Formula; Symmetry; Theory; C44 [GPa]; Poisson's ratio (Hill)
NaAgS; I4/mmm; MACE-MPA-0 (machine-learned potential); 2.67; 0.382